Computed values

## rhombohedral Pt3S2Sn2 (R-3m)
DFT-r2SCAN results
magnetic moment: 0.00 μ_B/atom